Computed values

We ran r²SCAN on a chromium dopant on an iron site in cubic strontium ferrate(IV) (on 1 of 7 sublattice sites) and found that its D(E) averaged from about 0.4 eV below to about 0.4 eV above EF is 0.237 states/eV per atom, its spin polarization P close to the Fermi level is 41.83 %, its total spin moment per cell is 25.55 Bohr magnetons and its maximum site-projected spin moment is 3.361 Bohr magnetons.

We ran TM on ZnSnSiO5 (space group Amm2) and found that its calculated max. energy gap near EF is 1.693 eV and its calculated ε(lowest unoccupied) − ε(highest occupied) is 1.693 eV.

When the (001) facet of PtPd8Sn2 (space group Immm, #71) (film 5.9 angstroms in thickness) is calculated with r²SCAN, the workfunction is 4.9 eV.

When the (110) surface of Gd2OS2 (space group P21/c) (10.6 Å film) is calculated with HISS, the ionization potential is 5.5 eV.

We ran PBEsol+DMFT on HfTaV2S8 (space group P2/m, #10) and found that its maximum long-time d-shell magnetic moment in the paramagnetic phase is 1.136 Bohr magnetons, its largest instantaneous d-shell magnetic moment is 2.020 Bohr magnetons and its QP mass enhancement is 2.058.

When the (100) facet of ordered MgS0.5Se0.5 (space group Pmmn, #59) (film 5.6 angstroms in thickness) is calculated with r²SCAN, the γ_surf is 1.1 J/m^2.

When a film with its surfaces parallel to the (10-11) planes of Ti3In2 (approx. thickness: 8 Å, orientation: {411} (parent cubic basis), substitution: Al for outermost In) is calculated with GGA-PBEsol, the D(E) averaged from about 0.2 eV below to about 0.2 eV above EF is 1.163 states/eV per atom, the spin polarization P close to the Fermi level is 0.30 % and the maximum site-projected spin moment is 0.874 Bohr magnetons.

We ran HISS on a film with its surfaces parallel to the (100) planes of Mg2LaZn2 (film thickness ~9 Å, plane indexed on the ordered lattice, Ce replacing the outermost La atoms) and found that its D(E) averaged from about 0.2 eV below to about 0.2 eV above EF is 0.561 states/eV per atom, its spin polarization P close to the Fermi level is 6.76 % and its maximum site-projected spin moment is 1.081 Bohr magnetons.